According to HSE06, Ag2YHoTe4 [Cmm2] (remark: 4f levels left out) has a calculated direct gap Eg^dir of 1.48 eV, a calculated band gap in the presence of spin-orbit coupling of 1.38 eV and a calculated direct gap Eg,dir with spin-orbit coupling included of 1.43 eV.
At the r2SCAN+rVV10 level, HfCu2Ba2Se5 [C2/m] shows an elastic stiffness constant C11 of 77.2 GPa, an elastic stiffness constant C12 of 39.4 GPa, an elastic stiffness constant C13 of 42.7 GPa, an elastic stiffness constant C22 of 115 GPa, an elastic stiffness constant C23 of 23.6 GPa and an elastic stiffness constant C33 of 80.7 GPa.